RbCuBeTe₂ in Cmme by r2SCAN+rVV10 -> calculated minimum direct band gap 1.97 eV
K₂PbI₄ in Pbam by HSEsol -> calculated minimum direct band gap 3.64 eV, volumetric mass density 4.04 g cm⁻³
TbHoIn2O6 in Pmc21 by hybrid DFT (HSE06) (remark: 4f levels left out) -> calculated minimum direct band gap 4.23 eV, calculated band gap including spin-orbit coupling 4.23 eV
LaSI in Pbca by hybrid DFT (HSE06) -> calculated minimum direct band gap 3.16 eV
ordered Mg₀.₅Zn₀.₅Te in P4̄m2 by hybrid DFT (HSE06) -> calculated minimum direct band gap 2.55 eV
Li₄MgO₃ in Pbcn by hybrid DFT (HSE06) -> calculated minimum direct band gap 6.07 eV, volumetric mass density 2.25 g cm⁻³, signed distance to the hull of all other phases (positive above) 42 meV per atom
Se₅S in C2 by hybrid DFT (HSE06) -> calculated minimum direct band gap 1.93 eV, calculated band gap including spin-orbit coupling 1.73 eV
Cs₂Ba₂HfNb₂O₁₀ in I4/mmm by DFT (r2SCAN) -> calculated minimum direct band gap 2.05 eV
Li3LaAs2 in R-3m by hybrid DFT (HSE06) -> calculated minimum direct band gap 1.27 eV, calculated band gap including spin-orbit coupling 0.85 eV
Pb₃CdBr₈ in P6₃mc by HSE06+D3 -> calculated minimum direct band gap 3.92 eV, volumetric mass density 5.54 g cm⁻³, signed distance to the hull of all other phases (positive above) 60 meV per atom
La₄Si₃O₁₂ in I4̄3d by hybrid DFT (HSE06) -> calculated minimum direct band gap 6.44 eV
KCa₄P₂Br₃ in R3̄m by hybrid DFT (HSE06) -> calculated minimum direct band gap 2.47 eV